- dried amorphous SiO₂ substrate with exposed, strained silicon sites and 1.4 × 10¹⁴ free OH groups per cm², Al atom (in C2H6Al; bonded to 2 C, and to 2 O of the surface) of the adsorbed product of the step O-H* + AlMe3 → O-AlMe2* + CH4, at a coverage of 0.69/nm²: PBEsol ΔSCF on r2SCAN+rVV10 geometries (remark: not checked against measurements; one small patch, and a learned potential made the glass; the surface is metastable, as it has a lower form; the product may have lower forms) core-level Al 2p3/2 binding-energy shift (relative to Al bonded to 3 C in gaseous AlMe3) -0.39 eV